{"compound": "MgHgS₂", "space_group": "R3m", "method": "r²SCAN", "volume [Å³ per atom]": 24.3}